Simulation summary

Crystal, System, Functional, Remark, Result
"Ru–CH2C(CH)CH2 bond cleavage in adsorbed Ru(CH2C(CH)CH2) on Ru(10-15), with both fragments staying adsorbed", -, harmonic transition-state theory on rev-vdW-DF2, "this method missed its lab check on barriers; the barrier may be too low, as DFT didn't follow the whole path", "log₁₀ of the forward rate constant kf (s⁻¹) at 200 °C 7.7; log₁₀ of the forward rate constant kf (s⁻¹) at 300 °C 8.6; log₁₀ of the forward rate constant kf (s⁻¹) at 400 °C 9.3; log10 of the reverse rate constant in s⁻¹ at 300 °C, per site at unit coverages 6.2"
cyclo[CH2CH2CH2CH2CH]* → cyclo[CH2CH2CH2CHCH]* + H* on Al-terminated θ-CuAl2(001), -, harmonic transition-state theory on rev-vdW-DF2, this method missed its lab check on barriers, "log₁₀ of the forward rate constant kf (s⁻¹) at 200 °C 3.5; log₁₀ of the forward rate constant kf (s⁻¹) at 300 °C 5.2; log₁₀ of the forward rate constant kf (s⁻¹) at 400 °C 6.3; log10 of the reverse rate constant in s⁻¹ at 300 °C, per site at unit coverages 5.9"
reaction Zn(C2H5)(hfac)* → Zn(hfac)* + C2H5* on Rh(111), hfac: hexafluoroacetylacetonate, harmonic transition-state theory on RPBE//rev-vdW-DF2, "the reactant is unbound in this method, so this means little", log₁₀ of the forward rate constant kf (s⁻¹) at 200 °C 11.4; log₁₀ of the forward rate constant kf (s⁻¹) at 300 °C 11.6; log₁₀ of the forward rate constant kf (s⁻¹) at 400 °C 11.7
reaction Mo(N(CH3)2)(NH3)* → Mo(N(CH3)2)* + NH3* on Mo/N-terminated β-Mo2N(001), -, harmonic transition-state theory on optB88-vdW//rev-vdW-DF2, the same calculation in rev-vdW-DF2 missed its lab check on barriers, log₁₀ of the forward rate constant kf (s⁻¹) at 200 °C 5.7; log₁₀ of the forward rate constant kf (s⁻¹) at 300 °C 7.0; log₁₀ of the forward rate constant kf (s⁻¹) at 400 °C 7.8